[DFT-r2SCAN] zinc-blende GeSi (210) surface: E_surf = 1.4 J m-2
[DFT-r2SCAN] tetragonal HfCuSiAs (113) surface in P4/nmm: E_surf = 1.5 J m-2
[DFT-r2SCAN] rhombohedral La₂Ni₁₆Ga (0001) surface in R3m: E_surf = 1.9 J m-2
[DFT-r2SCAN] rhombohedral Y₂MgNi₁₆ (213̄1) surface in R3m: E_surf = 2.1 J m-2
[DFT-r2SCAN] hexagonal MnNi₃Ge₂ (0001) surface in P6₃/mmc: E_surf = 1.3 J m-2
[DFT-r2SCAN] Mg2Sn2Sb3N in C2, (100) surface: E_surf = 0.5 J m-2
[DFT-r2SCAN] Y3ZrN4 in Cmmm, (201) surface: E_surf = 1.2 J m-2
[DFT-r2SCAN] orthorhombic Li₂AlF₅ (110) surface in Cmcm: E_surf = 0.5 J m-2
[DFT-r2SCAN] tetragonal Pr₂BiO₂ (102) surface in I4/mmm: E_surf = 0.8 J m-2
[r²SCAN+rVV10] SrGeS3 in P21/c, (001) surface: E_surf = 0.6 J m-2
[DFT-r2SCAN] orthorhombic KBaHg₆ (001) surface in Amm2: E_surf = 0.3 J m-2
[DFT-r2SCAN] orthorhombic ZrFe₄Si₂ (121) surface in Pnnm: E_surf = 2.2 J m-2
[DFT-r2SCAN] rhombohedral Ra₃Lu₄O₉ (101̄7) surface in R3̄m: E_surf = 1.1 J m-2
[DFT-r2SCAN] monoclinic TiMo₅ (001) surface in C2/m: E_surf = 3.2 J m-2
[DFT-r2SCAN] ferroelectric SrBi₂Nb₂O₉ (311) surface: E_surf = 0.9 J m-2
[DFT-r2SCAN] orthorhombic AlOF (001) surface in Pmmn: E_surf = 0.1 J m-2
[DFT-r2SCAN] rhombohedral Mg₃MoO₆ (101̄4) surface in R3 (remark: may be polar): E_surf = 1.2 J m-2
[DFT-r2SCAN] fergusonite YNbO4 in C2/c, (010) surface: E_surf = 0.8 J m-2
[DFT-r2SCAN] monoclinic Ti₃GeO₈ (201) surface in P2/m: E_surf = 0.7 J m-2
[DFT-r2SCAN] VCrSi4 in P2, (12-2) surface: E_surf = 1.9 J m-2
[DFT-r2SCAN] Sc2Fe3Si in P63/mmc, (11-20) surface: E_surf = 2.1 J m-2
[DFT-r2SCAN] tetragonal Zr₃SiO₈ (001) surface in I4̄2m: E_surf = 1.4 J m-2
[DFT-r2SCAN] tetragonal YCu₆Ge₂ (001) surface in P4/mmm: E_surf = 1.3 J m-2
[DFT-r2SCAN] monoclinic Hf₂TiN₂ (101) surface in C2/m: E_surf = 2.0 J m-2